crystal; space group; system; functional; remark; result
bixbyite indium(III) oxide; Ia-3; vacancy-titanium pair (V_In–Ti_In), in its lowest form at each charge; hybrid DFT (HSE06); not checked against measurements; "lowest principal value of the elastic dipole (positive if it expands the crystal) (charge -2, Fermi level at the valence band top) -5.1 eV; middle principal value of the elastic dipole (positive if it expands the crystal) (charge -2, Fermi level at the valence band top) -1.1 eV; highest principal value of the elastic dipole (positive if it expands the crystal) (charge -2, Fermi level at the valence band top) 2.2 eV"
non-crystalline In–Ga–Zn oxide with [In]:[Ga]:[Zn] = 5:1:3; -; "H atom (neighbours In at 1.83 Å (which has 5 O), Zn at 1.87 Å (4 O), In at 2.27 Å (5 O); nearest O at 2.34 and 2.41 Å) at interstitial H (charge -1; as H on metal; nearest metals In at 1.8 Å, Zn at 1.9 Å, In at 2.3 Å, Ga at 2.5 Å and Zn at 3.4 Å)"; DFT (r2SCAN); "such values missed their lab check, which had only other elements; a learned potential made the glass; usually not the lowest form at this charge"; "quadrupole coupling C_Q of ²H 0.032 MHz; field-gradient asymmetry η 0.57"
the aqueous cleavage of the Si-N bond of Si(NH2)2(OH)-NH2 (a cluster model of silicon nitride) by HF; -; 3 further explicit waters, etchant at 1 mol/L, associative path; ωB97M-V/SMD//B3LYP-D4; "this method missed its lab check; ωB97M-V's Si-N barriers are far below those from measured etch rates"; "gas-phase electronic part of the Gibbs energy barrier at 25 °C 30.9 kJ/mol; continuum solvation part of the Gibbs energy barrier at 25 °C -7.6 kJ/mol; zero-point part of the Gibbs energy barrier at 25 °C -0.1 kJ/mol; thermal enthalpy part of the Gibbs energy barrier at 25 °C 0.3 kJ/mol; entropic (-TΔS) part of the Gibbs energy barrier at 25 °C -3.7 kJ/mol"
substitutional B on a threefold-coordinated C site with three Si neighbors near the 4H-SiC/SiO2 interface (polar faces); -; 0.9 Å into the 4H-SiC from interface 2, the C face, (000-1), of 4H-SiC against SiO2; hybrid DFT (HSE06); one site in one model; "net spin moment (charge state -2) 0.00 μB; length of the B atom's shortest bond, to Si (charge state -2) 1.873 Å; intrinsic atomic orbital (IAO) charge of the B atom (charge state -2) -1.21 e"
water interstitial (H2O or 2 OH) in amorphous In-Ga-Zn oxide of atomic ratio In:Ga:Zn = 10:1:1; -; charge 0, as two hydroxyls, with O bonded to Zn at 2.11 Å, In at 2.16 Å, In at 2.26 Å, and O bonded to Zn at 2.10 Å, In at 2.14 Å, In at 2.39 Å; DFT (r2SCAN); a learned potential made the glass; "highest harmonic wavenumber of the defect's atoms, with the host held 3609 cm-1; mean Bader charge of that O -1.28 e"
transition state of the gas-phase reaction MoOF4 + C6H5OH → Mo(OC6H5)(OH)F4; -; "singlet path; second reactant: a molecular model of a phenolic hydroxyl; surface modeled: an oxidised carbon mask, or a resist"; ωB97X-V; -; "H-O distance (breaking bond) 1.27 Å; H-O Mayer bond order (breaking bond) 0.35; Mo-O distance (forming bond) 2.06 Å; Mo-O Mayer bond order (forming bond) 0.64; H-O distance (forming bond) 1.17 Å; H-O Mayer bond order (forming bond) 0.53"
the gas-phase dissociative ionization e⁻ + Al(CF3)2 → Al(CF3) + CF3⁺ + 2 e⁻; -; -; PBE0-D3(BJ)//ωB97X-D3(BJ); not checked against measurements; thermochemical threshold energy at 0 K 10.72 eV
SiCl2I/HfSi(210) adsorption system (Si-terminated surface, crystal axes chosen so that b < c < a); -; -; RPBE//rev-vdW-DF2; the same calculation in rev-vdW-DF2 missed its lab check; formation energy (against HCl(g), SiH4(g), HI(g) and H2(g)) -3.07 eV